rutile titanium dioxide (No. 136), Mg replacing Ti neighboring interstitial H (Mg$_{Ti}$–H$_{i}$), charge 0, spin 1/2, about C1 symmetry, nucleus: Mg with 6 O at 2.02 to 2.09 Å, part of the defect, 2.09 Å from the atom with the most spin; DD-PBE0 on HSE06 geometries (remark: this charge is never the stable one; the isotropic part lacks core polarization); isotropic HFCC of magnesium-25: 1.97 MHz; axial component b of the ²⁵Mg hyperfine tensor (A$_{∥}$ = A$_{iso}$ + 2b): -0.27 MHz
AlN (aluminum nitride), Mg replacing Al neighboring Zn replacing Al (Mg$_{Al}$–Zn$_{Al}$), charge 0, spin 1, about Cs symmetry, nucleus: Mg with 4 N at 2.00 to 2.06 Å, part of the defect, 2.06 Å from the atom with the most spin; hybrid DFT (HSE06) (remark: the isotropic part lacks core polarization); isotropic HFCC of magnesium-25: 2.42 MHz; axial component b of the ²⁵Mg hyperfine tensor (A$_{∥}$ = A$_{iso}$ + 2b): -0.52 MHz